Simulation summary

At the DFT-PBE level, As4O3Si3Y2 (P-42_1m, No. 113) shows a density ρ of 4.182 g cm⁻³, an average nearest-neighbor distance ⟨dNN⟩ of 2.066 Å, a unit-cell parameter a of 9.494 Å, a unit-cell parameter c of 5.372 Å and an As-site bond length averaged over the 2 nearest neighbours of 2.333 Å.

At the r2SCAN+D3(BJ) level, W3NbSe3Te5 (Pm) shows a density ρ of 8.731 g cm⁻³, an average nearest-neighbor distance ⟨dNN⟩ of 2.639 Å, a unit-cell parameter a of 6.271 Å, a b-axis lattice constant of 3.410 Å, a unit-cell parameter c of 13.55 Å and a conventional unit cell angle β of 94.43 °.

According to rev-vdW-DF2, ordered Zr0.5Ti0.5SnS2Se2 (P3m1, No. 156) has a density ρ of 4.787 g cm⁻³, an average nearest-neighbor distance ⟨dNN⟩ of 2.618 Å, a unit-cell parameter a of 3.701 Å, a unit-cell parameter c of 24.00 Å and a Ti-site bond length averaged over the 6 nearest neighbours of 2.495 Å.

At the PBE+D3(BJ) level, magnesium zirconate (MgZrO3) (P4mm, No. 99) shows a density ρ of 3.808 g cm⁻³, an average nearest-neighbor distance ⟨dNN⟩ of 2.010 Å, a unit-cell parameter a of 3.896 Å and a Zr-site bond length averaged over the 5 nearest neighbours of 2.035 Å.

According to DFT-PBE, Pb3Sn (R3m, No. 160) has a density ρ of 7.371 g cm⁻³, an average nearest-neighbor distance ⟨dNN⟩ of 2.981 Å, a unit-cell parameter a of 4.896 Å, a unit-cell parameter c of 24.10 Å and a Pb-site bond length averaged over the 4 nearest neighbours of 3.012 Å.

At the rev-vdW-DF2 level, InB3N2P2 (P-6m2) shows a density ρ of 3.260 g cm⁻³, an average nearest-neighbor distance ⟨dNN⟩ of 1.860 Å, a unit-cell parameter a of 3.222 Å and an In-site bond length averaged over the 3 nearest neighbours of 1.860 Å.

In experiments on Ir (Fm-3m), the density is 22.5 g/cm³ (given as specific gravity). At the DFT-PBEsol level, Ir (P63/mmc) shows a density ρ of 22.71 g cm⁻³, an average nearest-neighbor distance ⟨dNN⟩ of 2.708 Å, a unit-cell parameter a of 2.708 Å, a unit-cell parameter c of 8.854 Å and a smallest separation between any iridium atom and another atom of 2.708 Å.

At the DFT-PBE level, NaBiO2 (P63/mmc) shows a density ρ of 5.625 g cm⁻³, an average nearest-neighbor distance ⟨dNN⟩ of 2.218 Å, a unit-cell parameter a of 3.662 Å, a unit-cell parameter c of 13.42 Å and a Na-site bond length averaged over the 2 nearest neighbours of 2.146 Å.